Calculated properties

5-layer stack of WSe2 in AbA BcB CaC BcB CaC stacking, sites lettered from the bottom, anions in capitals; DFT-LDA (remark: not checked against measurements); vdW gap d_vdW between layers 1 and 2 from the bottom (atomic plane to atomic plane): 3.078 Å; vdW gap d_vdW between layers 2 and 3 from the bottom (atomic plane to atomic plane): 3.085 Å; vdW gap d_vdW between layers 3 and 4 from the bottom (atomic plane to atomic plane): 3.088 Å; vdW gap d_vdW between layers 4 and 5 from the bottom (atomic plane to atomic plane): 3.081 Å